Within MEAM (force field), MnFe2CoNi8 [Pmm2] (-0.8% biaxial strain in the (010) plane) is found to have a volume of 11 Å³/atom.